AlZr3N (space group Cmcm), biaxial ε∥ = +1.6%, (010) plane | HSEsol | theoretical electronic band gap 0.0 eV
Pd9Fe7 (space group I4/mmm) | TM (remark: not the ground state) | theoretical electronic band gap 0.0 eV
NiCo4RhIr2 (space group P4/mmm) | rVV10 | theoretical electronic band gap 0.0 eV
strontium tellurite (space group P2_1/c) | DD-r2SCANH | theoretical electronic band gap 6.1 eV
L12 Fe3Ge, ↑↑ spin arrangement | DFT-HSE06 | theoretical electronic band gap 0.0 eV
TiLi2Ag2S4 (space group I-42m) | DFT (LDA) | theoretical electronic band gap 1.8 eV
CrIr3 (space group Pm-3m), -0.75% uniaxial strain along [111] | DFT-HSE06 | theoretical electronic band gap 0.0 eV
C10H15N3O8 (space group P1) | optB88-vdW | theoretical electronic band gap 4.3 eV